Calculated properties

- TiCl4 adsorbed on bare amorphous InGaZnO4, coverage 0.86 per nm², intact: r²SCAN+rVV10 (remark: not checked against measurements; one small patch, and a learned potential made the glass) binding energy to the surface (negative if bound) -3.18 eV
- Sn(NMe2)4 adsorbed on hydroxylated bixbyite Y2O3(111), with 3.1 bridging OH per nm², molecularly adsorbed at 0.52 per nm²: rev-vdW-DF2//r²SCAN+rVV10 (remark: not checked against measurements) binding energy to the surface (negative if bound) -1.79 eV
- CH<sub>3</sub> on Al/Ni-terminated NiAl(110) in the presence of preadsorbed chlorine (7.5 × 10¹⁴ atoms/cm²), periodic surface cell of 0.94 square nanometres: optB88-vdW//rev-vdW-DF2 (remark: the same calculation in rev-vdW-DF2 missed its lab check on clean surfaces) ΔE<sub>ads</sub> (negative for stable adsorption) -1.83 eV, change in adsorption energy relative to the clean surface (positive = weaker binding) -0.24 eV
- SiHCl3 adsorbed on Si(111), with one H on each top Si atom, coverage 0.87 per nm², intact: ωB97M-V//r²SCAN+rVV10 (remark: not checked against measurements) binding energy to the surface (negative if bound) -0.32 eV
- TaCl<sub>5</sub>(ads) on TiN(111) with NH termination, one NH on every next nitrogen lattice site, molecularly adsorbed at 1.08 per nm²: rev-vdW-DF2 (remark: not checked against measurements; an idealized termination) binding energy to the surface (negative if bound) -0.90 eV
- HfCp(NMe2)3 adsorbed on fluorinated monoclinic HfO2(001), with 7.6 bridging F per nm², coverage 0.95 per nm², intact: RPBE-D3//r²SCAN+rVV10 (remark: not checked against measurements; one of several forms of this termination; the surface is metastable, as it has a lower form) binding energy to the surface (negative if bound) -1.43 eV
- N2H4 adsorbed on hydroxylated rutile SnO2(110), with 4.7 terminal OH and 4.7 bridging OH per nm², coverage 0.78 per nm², intact: ωB97M-V//r²SCAN+rVV10 (remark: not checked against measurements; depends on the slab's thickness) binding energy to the surface (negative if bound) -0.60 eV
- adsorbed atomic O on clean monoclinic WO<sub>3</sub>(001), adsorbate surface density 0.92 × 10¹⁸ m⁻²: rev-vdW-DF2//r²SCAN+rVV10 (remark: not checked against measurements) binding energy to the surface (negative if bound) -2.22 eV, adsorption energy relative to ½ O<sub>2</sub> 0.87 eV
- CH<sub>3</sub>NCNCH<sub>3</sub> on Si-terminated CoSi<sub>2</sub>(111) with 16.1 preadsorbed Si atoms per nm², periodic surface cell of 1.12 square nanometres: optB88-vdW//rev-vdW-DF2 (remark: the same calculation in rev-vdW-DF2 missed its lab check on clean surfaces) ΔE<sub>ads</sub> (negative for stable adsorption) -1.69 eV, change in adsorption energy relative to the clean surface (positive = weaker binding) 0.71 eV
- EtI adsorbed on dried amorphous SiO2, with strained, exposed Si and 1.4 free OH per nm², molecularly adsorbed at 0.69 per nm²: HSE06-D3//r²SCAN+rVV10 (remark: the same calculation in r2SCAN+rVV10 missed its lab check; one small patch, and a learned potential made the glass; the surface is metastable, as it has a lower form) binding energy to the surface (negative if bound) -0.75 eV
- CH<sub>3</sub>NCO/Ru(10-11): r²SCAN+rVV10//rev-vdW-DF2 (remark: the same calculation in rev-vdW-DF2 missed its lab check) ΔE<sub>ads</sub> (negative for stable adsorption) -2.43 eV, formation energy ΔE<sub>f</sub> with respect to gaseous CH<sub>4</sub>, NH<sub>3</sub>, H<sub>2</sub>O and H<sub>2</sub> 1.78 eV
- NH<sub>2</sub> adsorbate on 4H-SiC(0001) with a complete Si–OH termination layer, molecularly adsorbed at 1.02 per nm²: r²SCAN+rVV10 (remark: not checked against measurements; an idealized termination) binding energy to the surface (negative if bound) -0.35 eV
- TiBr3 adsorbed on Al-terminated γ-TiAl(110): rev-vdW-DF2 (remark: this method missed its lab check) ΔE<sub>ads</sub> (negative for stable adsorption) -2.85 eV, ΔE<sub>f</sub> (vs. Ti(s), HBr(g), H<sub>2</sub>(g)) -5.57 eV
- MoF6 adsorbed on amorphous Si3N4 with 4.3 NH2 and 4.3 NH per nm², coverage 0.86 per nm², intact: rev-vdW-DF2//r²SCAN+rVV10 (remark: not checked against measurements; the gap nearly closes, so it's sensitive to the cell and method; one small patch, and a learned potential made the glass; the surface is metastable, as it has a lower form; at best metastable, as a reacted form is lower in r2SCAN+rVV10) binding energy to the surface (negative if bound) -0.95 eV
- NF3 adsorbed on bare Ir(111), coverage 0.98 per nm², intact: r²SCAN+rVV10 (remark: this method missed its lab check; at best metastable, as a reacted form is lower in r2SCAN+rVV10) binding energy to the surface (negative if bound) -0.49 eV
- CoCp(CO)2 adsorbed on Al/Co-terminated CoAl(110): r²SCAN+rVV10//rev-vdW-DF2 (remark: the same calculation in rev-vdW-DF2 missed its lab check; the program warned about an electronic state; the slab's lower magnetic state isn't used) ΔE<sub>ads</sub> (negative for stable adsorption) -3.22 eV, reaction energy to form it from solid cobalt and gaseous CH<sub>4</sub>, H<sub>2</sub>O and H<sub>2</sub> 8.00 eV
- SiI<sub>4</sub>* on Si-terminated Mo<sub>3</sub>Si(110): RPBE//rev-vdW-DF2 (remark: the same calculation in rev-vdW-DF2 missed its lab check; some starts fell apart, so it may be short-lived) ΔE<sub>ads</sub> (negative for stable adsorption) -0.92 eV, formation energy (gas-phase references: HI, SiH<sub>4</sub>, H<sub>2</sub>) -3.24 eV
- SiH<sub>2</sub>Cl<sub>2</sub> on fluorinated rutile TiO<sub>2</sub>(110) (5.2 terminal F and 5.2 bridging F per nm²), molecularly adsorbed at 0.87 per nm²: RPBE-D3//r²SCAN+rVV10 (remark: not checked against measurements; depends on the slab's thickness; the surface is metastable, as it has a lower form; at best metastable, as a reacted form is lower in r2SCAN+rVV10) binding energy to the surface (negative if bound) -0.34 eV
- CH3NC(CH3)NCH2 adsorbed on Ru/Si-terminated CsCl-type RuSi(110): rev-vdW-DF2 (remark: this method missed its lab check) ΔE<sub>ads</sub> (negative for stable adsorption) -2.40 eV, formation energy (gas-phase references: CH<sub>4</sub>, NH<sub>3</sub>, H<sub>2</sub>) 3.74 eV
- RuCpEt(CO)2 adsorbed on bare Cu2O(111), molecularly adsorbed at 0.81 per nm²: rev-vdW-DF2//r²SCAN+rVV10 (remark: not checked against measurements; the surface is metastable, as it has a lower form) binding energy to the surface (negative if bound) -1.15 eV
- benzene adsorbed on amorphous Al2O3 with 7.2 OH per nm², molecularly adsorbed at 0.90 per nm²: HSE06-D3//r²SCAN+rVV10 (remark: not checked against measurements; one small patch, and a learned potential made the glass; the surface is metastable, as it has a lower form) binding energy to the surface (negative if bound) -0.80 eV
- O2 adsorbed on bare Ni(111), coverage 1.20 per nm², intact: vdW-DF2 (remark: the same calculation in r2SCAN+rVV10 missed its lab check; at best metastable, as a reacted form is lower in r2SCAN+rVV10) binding energy to the surface (negative if bound) -1.57 eV
- C<sub>6</sub>H<sub>6</sub> adsorbed on the Si-terminated C54 TiSi<sub>2</sub>(111) surface: RPBE//rev-vdW-DF2 (remark: the same calculation in rev-vdW-DF2 missed its lab check) ΔE<sub>ads</sub> (negative for stable adsorption) 0.22 eV, ΔE<sub>f</sub> [CH<sub>4</sub>(g)/H<sub>2</sub>(g) reference] 7.22 eV
- adsorbed atomic O on substrate-free monolayer WS<sub>2</sub>, adsorbate surface density 0.72 × 10¹⁸ m⁻²: ωB97M-V//r²SCAN+rVV10 (remark: not checked against measurements) binding energy to the surface (negative if bound) -2.90 eV, adsorption energy relative to ½ O<sub>2</sub> -0.22 eV
- Si(OEt)4 adsorbed on fluorinated wurtzite ZnO(10-10), with 11.9 F per nm², molecularly adsorbed at 0.50 per nm²: rev-vdW-DF2//r²SCAN+rVV10 (remark: not checked against measurements; the surface is metastable, as it has a lower form; a bond of the surface opens) binding energy to the surface (negative if bound) -1.41 eV
- SiMe3(NMe2) adsorbed on GaN(0001), with NH2 on three in four of the top Ga atoms and NH3 on the rest, molecularly adsorbed at 0.95 per nm²: rev-vdW-DF2//r²SCAN+rVV10 (remark: not checked against measurements; the slab has an unscreened polarization field) binding energy to the surface (negative if bound) -0.52 eV
- SiI<sub>3</sub>CH<sub>3</sub>/Cu(111): optB88-vdW//rev-vdW-DF2 (remark: the same calculation in rev-vdW-DF2 missed its lab check) ΔE<sub>ads</sub> (negative for stable adsorption) -0.94 eV, formation energy ΔE<sub>f</sub> with respect to gaseous CH<sub>4</sub>, SiH<sub>4</sub>, HI and H<sub>2</sub> -2.95 eV
- H<sub>2</sub>O on AlN(0001), top Al atoms three-quarters NH<sub>2</sub>-terminated and one-quarter NH<sub>3</sub>-terminated, molecularly adsorbed at 1.00 per nm²: ωB97M-V//r²SCAN+rVV10 (remark: not checked against measurements; the slab has an unscreened polarization field) binding energy to the surface (negative if bound) -0.32 eV
- CpH adsorbed on Al-terminated Al3Ti(110): r²SCAN+rVV10//rev-vdW-DF2 (remark: the same calculation in rev-vdW-DF2 missed its lab check) ΔE<sub>ads</sub> (negative for stable adsorption) -0.85 eV, ΔE<sub>f</sub> [CH<sub>4</sub>(g)/H<sub>2</sub>(g) reference] 5.91 eV
- NHNH adsorbed on W(110): rev-vdW-DF2 (remark: this method missed its lab check) ΔE<sub>ads</sub> (negative for stable adsorption) -3.88 eV, ΔE<sub>f</sub> [NH<sub>3</sub>(g)/H<sub>2</sub>(g) reference] -0.63 eV
- SiHMe3 adsorbed on a free monolayer of WSe2, molecularly adsorbed at 0.66 per nm²: r²SCAN+rVV10 (remark: not checked against measurements) binding energy to the surface (negative if bound) -0.33 eV
- InMe3 adsorbed on amorphous Si2N2O with 1.7 NH2, 3.4 OH and 3.4 NH per nm², molecularly adsorbed at 0.85 per nm²: rev-vdW-DF2//r²SCAN+rVV10 (remark: not checked against measurements; one small patch, and a learned potential made the glass; the surface is metastable, as it has a lower form) binding energy to the surface (negative if bound) -0.84 eV